compound & symmetry & functional & remark & formation energy [eV/atom] \\
\hline
HfLi2 & P6/mmm & HSE06 hybrid DFT & doubtful: it includes the strain energy of another functional's geometry & 0.42 \\